Calculated properties

Mg2SSe (R-3m) | r2SCAN | volume: 19 Å³ per atom